First-principles data

Calculations on Cu<sub>2</sub>Ti<sub>3</sub>O<sub>7</sub> [#2] with HSE yield a calculated smallest direct gap of 1.85 eV and a volumetric mass density of 4.72 g/cm³.
Calculations on Ba2LuBiO6 [I4/m] with r²SCAN yield an E<sub>f</sub> of -2.7 eV atom⁻¹.
Calculations on SrMg<sub>3</sub>Pd<sub>2</sub> [#191] with r²SCAN yield a volumetric mass density of 4.70 g/cm³, an energy relative to competing phases of 43 meV per atom, a cohesive energy of 3.01 eV atom⁻¹ and an electronic DOS g(E<sub>F</sub>) of 0.43 per eV per atom.
With G₀W₀@HSE06, we obtain for Rb<sub>2</sub>K<sub>2</sub>O(O<sub>2</sub>) [#47] a minimum direct G0W0 band gap (HSE06 starting point) of 4.33 eV and a smallest vertical gap relative to the band gap E<sub>g</sub>, both from HSE06-based G₀W₀ of 0.16 eV.
Calculations on disodium acetylide (Na<sub>2</sub>C<sub>2</sub>) [#142] with r²SCAN yield a volumetric mass density of 1.64 g/cm³, an energy relative to competing phases of 114 meV per atom and a cohesive energy of 4.23 eV atom⁻¹. Measurements on Na2C2 (I41/acd) find a density of 1.6 g/cm³ (X-ray).
With r²SCAN, we obtain for La<sub>2</sub>CoNiI [#187] a volumetric mass density of 6.67 g/cm³, an energy relative to competing phases of 25 meV per atom, a cohesive energy of 4.37 eV atom⁻¹ and an electronic DOS g(E<sub>F</sub>) of 0.73 per eV per atom.
Calculations on HfSeS [P3m1] with r2SCAN+rVV10 yield a cell volume per atom of 24 Å³/atom.
Calculations on dilead trioxide (Pb<sub>2</sub>O<sub>3</sub>) [#54] with r²SCAN yield a net magnetic moment μ of 0.0 Bohr magnetons per atom.